First-principles data

Ga3P3H2, isolated sheet by DFT (PBE) → orientationally averaged effective hole mass (harmonic average) 0.229 m₀
ordered WS1.75Se0.25 in P3m1, trigonal, shear strain of +1.8% between the [1-100] and [0001] directions by GFN1-xTB (tight binding) → orientationally averaged effective hole mass (harmonic average) 0.757 m₀, ΔE vs. the undeformed cell 0.228 meV per atom, shearing stress (τ) 0.228 GPa
Sc2CaGe2 in P4mm, tetragonal by DFT (r2SCAN) → orientationally averaged effective hole mass (harmonic average) 0.495 m₀
NaCO2 in P21/c by DFT-LDA (remark: doubtful) → orientationally averaged effective hole mass (harmonic average) 5.482 m₀
MnNaO2 in P2/c, monoclinic, -0.8% (010) biaxial strain by DFT (PBEsol) (remark: doubtful) → orientationally averaged effective hole mass (harmonic average) 0.829 m₀
α-MgSO4, -0.75% [010] uniaxial strain by DFT (PBEsol) (remark: doubtful) → orientationally averaged effective hole mass (harmonic average) 2.081 m₀
NiBrI in R3m by PBE+D3(BJ) (remark: doubtful: the gap is so narrow that the bands may be inverted) → orientationally averaged effective hole mass (harmonic average) 0.694 m₀
TiO2 in Pnma, orthorhombic by GFN1-xTB (tight binding) (remark: doubtful: it relaxed to a cell whose proportions differ from the given one's by over 8%) → orientationally averaged effective hole mass (harmonic average) 1.562 m₀ [observed: TiO2 (anatase, I41/amd): hole mass = 0.8 m_e (298 K)]
beta-V2Zn2O7, +3% (010) biaxial strain by PBE+U (remark: doubtful) → orientationally averaged effective hole mass (harmonic average) 2.824 m₀
ordered Sn0.75Ge0.25O2 in Immm, orthorhombic by TPSS → orientationally averaged effective hole mass (harmonic average) 1.375 m₀
rock-salt NaI by PBE+D3(BJ) → orientationally averaged effective hole mass (harmonic average) 0.743 m₀
ScGaAl2N4 in Pm, +1.5% biaxial strain in the (010) plane by DFT (PBEsol) (remark: doubtful) → orientationally averaged effective hole mass (harmonic average) 1.385 m₀
HgMg6Te7 in R3m, rhombohedral by DFT (PBE) → orientationally averaged effective hole mass (harmonic average) 0.253 m₀
ordered AlAs0.25P0.25Sb0.5 in Pm, monoclinic by DFT (r2SCAN) → orientationally averaged effective hole mass (harmonic average) 0.333 m₀
Ti2BiKO6 in Fm-3m, cubic by DFT-LDA (remark: doubtful) → orientationally averaged effective hole mass (harmonic average) 1.303 m₀
ordered Sc0.5Al0.5BN2 in P-42m, tetragonal by DFT (PBE) → orientationally averaged effective hole mass (harmonic average) 1.559 m₀, G_Hill 74.67 GPa, Hill Young's modulus E_H 201.6 GPa, elastic modulus C11 297.1 GPa, elastic modulus C12 188.7 GPa